DFT results

Pb$_{3}$ZrTi$_{2}$O$_{9}$ in Cmmm, under 6 GPa by LAK -> volume per atom 12.9 Å³ per atom
Ba2ZnSeO6 in Fm-3m by MACE-MPA-0 (machine-learned potential) -> ΔH$_{f}$ -1.86 eV per atom
HfTiZr$_{4}$Sn$_{4}$ in P4/m by hybrid DFT (HSE06) -> ΔH$_{f}$ -0.52 eV per atom
Mo$_{3}$Co$_{4}$Sn$_{2}$ in P$\bar{3}$m1, shear strain of +2.25% between the [1$\bar{1}$00] and [0001] directions by DFT (PBEsol) -> theoretical E$_{gap}$ 0.00 eV